When BiIn4Te3 (space group Pm-3m) (spin-orbit: if heavy) is calculated with the Boltzmann equation for a metal (on r2SCAN's electron-phonon coupling, with PBEsol's spin-orbit correction), the phonon-limited electrical resistivity at 300 K is 24.04 micro-ohm cm, the r2SCAN electron-phonon resistivity at 300 K in the lowest-resistivity direction, including any SOC correction is 24.04 micro-ohm cm, the maximum-to-minimum directional resistivity ratio from r2SCAN with any spin-orbit coupling correction is 1.00, the electron mean free path λ at 300 K (r2SCAN, with any SOC correction) is 6.7 nm, the τ_Drude (300 K, r2SCAN, SOC-corrected where applicable) is 6.2 fs and the line resistivity at 8 nm linewidth and 300 K (square cross-section, r2SCAN with any spin-orbit coupling correction) is 34.9 micro-ohm cm. We ran the Boltzmann equation for a metal (on r2SCAN's electron-phonon coupling, with PBEsol's spin-orbit correction) on HfZr3N4 (space group P-3m1) (spin-orbit: if heavy) and found that its phonon-limited electrical resistivity at 300 K is 31.96 micro-ohm cm, its r2SCAN electron-phonon resistivity at 300 K in the lowest-resistivity direction, including any SOC correction is 19.22 micro-ohm cm, its maximum-to-minimum directional resistivity ratio from r2SCAN with any spin-orbit coupling correction is 2.49, its electron mean free path λ at 300 K (r2SCAN, with any SOC correction) is 21.4 nm, its τ_Drude (300 K, r2SCAN, SOC-corrected where applicable) is 37.3 fs and its line resistivity at 8 nm linewidth and 300 K (square cross-section, r2SCAN with any spin-orbit coupling correction) is 43.2 micro-ohm cm. When trigonal TiMnFe₄ (space group P3m1) is calculated with phonons alone in PBEsol, with the spins held in order, at 300 K (remark: relaxed again to a volume 11% smaller than its try's), the phonon-limited electrical resistivity at 300 K is 20.54 micro-ohm cm and the electron MFP for e-ph scattering ℓ_e-ph(300 K) is 6.0 nm. When hexagonal Sc₃TaN₄ (space group P6₃/mmc) (spin-orbit: if heavy) is calculated with the Boltzmann equation for a metal (on r2SCAN's electron-phonon coupling, with PBEsol's spin-orbit correction), the phonon-limited electrical resistivity at 300 K is 27.53 micro-ohm cm, the r2SCAN electron-phonon resistivity at 300 K in the lowest-resistivity direction, including any SOC correction is 25.81 micro-ohm cm, the maximum-to-minimum directional resistivity ratio from r2SCAN with any spin-orbit coupling correction is 1.23, the electron mean free path λ at 300 K (r2SCAN, with any SOC correction) is 27.4 nm, the τ_Drude (300 K, r2SCAN, SOC-corrected where applicable) is 54.4 fs and the line resistivity at 8 nm linewidth and 300 K (square cross-section, r2SCAN with any spin-orbit coupling correction) is 90.5 micro-ohm cm. When trigonal Cu₂MnSe₄ (space group P-3m1) is calculated with phonons alone in PBEsol, with the spins held in order, at 300 K, the phonon-limited electrical resistivity at 300 K is 53.26 micro-ohm cm and the electron MFP for e-ph scattering ℓ_e-ph(300 K) is 10.5 nm. We ran the Boltzmann equation for a metal (on r2SCAN's electron-phonon coupling, with PBEsol's spin-orbit correction) on Th2PbC (space group P63/mmc) (spin-orbit: if heavy) and found that its phonon-limited electrical resistivity at 300 K is 84.55 micro-ohm cm, its r2SCAN electron-phonon resistivity at 300 K in the lowest-resistivity direction, including any SOC correction is 60.80 micro-ohm cm, its maximum-to-minimum directional resistivity ratio from r2SCAN with any spin-orbit coupling correction is 6.35, its electron mean free path λ at 300 K (r2SCAN, with any SOC correction) is 3.0 nm, its τ_Drude (300 K, r2SCAN, SOC-corrected where applicable) is 4.3 fs and its line resistivity at 8 nm linewidth and 300 K (square cross-section, r2SCAN with any spin-orbit coupling correction) is 72.8 micro-ohm cm. When hexagonal ScZr₇ (space group P-6m2) (spin-orbit: if heavy) is calculated with phonons alone in r2SCAN, at 300 K, the phonon-limited electrical resistivity at 300 K is 42.24 micro-ohm cm and the electron mean free path λ at 300 K (r2SCAN, with any SOC correction) is 4.7 nm.